DFT results

When delafossite copper(I) gallium oxide [R-3m, no. 166] is calculated with r2SCAN, the ε_elec from r2SCAN is 5.47.
We ran r2SCAN on MgZn2BeO4 [I-42m, no. 121] and found that its ε_elec from r2SCAN is 3.50.
We ran r2SCAN on Be2PN3 [Cmc21, no. 36] and found that its ε_elec from r2SCAN is 4.34.
We ran r2SCAN on K2GeSe3 [P-1] and found that its ε_elec from r2SCAN is 4.17.
We ran r2SCAN on SrSn3S4 [R-3m] and found that its ε_elec from r2SCAN is 12.80.
When Sr6ScAl(BO3)6 [R-3] is calculated with r2SCAN, the ε_elec from r2SCAN is 3.07.
When Sr6N3I2Br [P-3m1, no. 164] is calculated with r2SCAN, the ε_elec from r2SCAN is 4.85.
We ran r2SCAN on KCu2VS4 [Ama2, no. 40] and found that its ε_elec from r2SCAN is 5.85.
When HfSe3 [P21/m] is calculated with r2SCAN, the ε_elec from r2SCAN is 10.69.
When AgTa3O8 [P21/c, no. 14] is calculated with r2SCAN, the ε_elec from r2SCAN is 5.15.
We ran r2SCAN on Mg2CdZnS4 [Pmn21, no. 31] and found that its ε_elec from r2SCAN is 4.50.
When SbP2O7 [P21/c, no. 14] is calculated with r2SCAN, the ε_elec from r2SCAN is 2.95.
We ran r2SCAN on Tl3Cu3Ta2S8 [C2, no. 5] and found that its ε_elec from r2SCAN is 5.96.
When MgHfN2 [R-3m] is calculated with r2SCAN, the ε_elec from r2SCAN is 7.19.
We ran r2SCAN on potassium metaarsenate [P-1, no. 2] and found that its ε_elec from r2SCAN is 2.41.
We ran r2SCAN on cubic perovskite potassium magnesium hydride and found that its ε_elec from r2SCAN is 3.29.
We ran r2SCAN on SnSeS [P21/c] and found that its ε_elec from r2SCAN is 5.84.
When ZnGeP2 (I-42d) is measured, the electronic permittivity is 10.07 (chalcopyrite). When chalcopyrite-type ZGP is calculated with r2SCAN, the ε_elec from r2SCAN is 10.56.
When CdGaAsS [R3m, no. 160] is calculated with r2SCAN, the ε_elec from r2SCAN is 8.33.
We ran r2SCAN on K3Cd2SbO6 [C2/m] and found that its ε_elec from r2SCAN is 3.55.
When Cd4TeSeS2 [I-42m, no. 121] is calculated with r2SCAN, the ε_elec from r2SCAN is 6.34.
When calcium monoaluminate [Fd-3m, no. 227] is calculated with r2SCAN, the ε_elec from r2SCAN is 3.14.
We ran r2SCAN on Mg2NbN3 [P21/c, no. 14] and found that its ε_elec from r2SCAN is 7.44.
We ran r2SCAN on Zn5Se4S [P3m1, no. 156] and found that its ε_elec from r2SCAN is 6.11.
When LiGe3SbTe5 [Cm] is calculated with r2SCAN, the ε_elec from r2SCAN is 29.34.
We ran r2SCAN on Pb3CdSe4 [R-3m, no. 166] and found that its ε_elec from r2SCAN is 15.16.
When Ca2BeSi2O7 [P-421m] is calculated with r2SCAN, the ε_elec from r2SCAN is 2.85.
When YInSe2 [R-3m, no. 166] is calculated with r2SCAN, the ε_elec from r2SCAN is 8.51.
In experiments on LiNbO3 (R3c), the electronic permittivity is 4.5 (single crystal, at 1060 nm, square of refractive index at 1.06 um). When ferroelectric LN is calculated with r2SCAN, the ε_elec from r2SCAN is 4.90.
We ran r2SCAN on ZrCuSiAs-type LaZnAsO [P4/nmm] and found that its ε_elec from r2SCAN is 8.84.
We ran r2SCAN on Mg2GeSiAs4 [I-4] and found that its ε_elec from r2SCAN is 9.36.
When GaGeSe [R-3m] is calculated with r2SCAN, the ε_elec from r2SCAN is 8.83.